When Sr2Ca2Ga3GeN4 (space group Pm) is calculated with MS-B86bl, the near-Fermi-level density of states (DOS, window half-width ≈ 0.4 eV) is 0.170 states/eV per atom.
When cubic Ag$_4$CuIn (space group F$\bar{4}$3m) is calculated with DFT-r2SCAN, the near-Fermi-level density of states (DOS, window half-width ≈ 0.2 eV) is 0.321 states/eV per atom.